Calculated properties

Bi10Se3 (R-3m)
functional: r2SCAN+rVV10
bulk modulus K: 37 GPa